formula; space group; case; theory; remark; work function [eV]; measured
TaSn3SSe7; Pm; freestanding sheet, layer count 2; r²SCAN+D3(BJ); -; 5.37; -
Sc4Ru2PdGa; R-3m; (11-20) surface plane, 11.4 Å thin film; WC; -; 3.37; -
LaRhPdSbAs; -; film, in (100) orientation,, approximately 9 Å thick, indexed in the ordered unit cell, with Ir on the outermost Rh sites; rMGGAC; -; 4.13; -
Ti2PdN; P6_3/mmc; (11-20) surface plane, 7.4 Å thin film; SG4; -; 3.41; -
Nb2Cu; -; film, in (001) orientation,, t ≈ 9 Å, outermost Nb atoms replaced with V; LDA; doubtful; 3.79; -
Pt5In; -; film, in (010) orientation,, ~8 Å thick ({110} of the parent cubic lattice), outermost Pt replaced by Au; r²SCAN; -; 5.12; -
UB12; Fm-3m; (001) surface plane, 3.7 Å thin film; PBEsol; -; 4.98; UB12 (Fm-3m): work function = 2.96 eV (298 K)
InSnBi; I4mm; (100) surface plane, 3.6 Å thin film; HSE06; -; 4.03; -
Ti4CuBi2; I4/mcm; (101) surface plane, 10.9 Å thin film; r²SCAN; -; 3.78; -
V2RhGa; I4/mmm; (100) surface plane, 10.3 Å thin film; HSEsol; -; 4.64; -
SrPd4Bi2; P4_2/mnm; (100) surface plane, 12.3 Å thin film; optB88-vdW; -; 3.41; -
YbHg2; -; film, in (11-20) orientation,, with a thickness of about 10 Å; PBEsol; -; 3.93; -
Ir2AuSi2; I4/mmm; (101) surface plane, 3.5 Å thin film; BEEF-vdW; -; 4.67; -
La2SbSe; R-3m; (11-20) surface plane, 4.4 Å thin film; r²SCAN; -; 2.77; -
Co2Ni3As2; Ibam; (110) surface plane, 10.0 Å thin film; LDA; -; 4.74; -
Ru4Ir4Ni; I4/mmm; (001) surface plane, 3.8 Å thin film; PBEsol; -; 5.36; -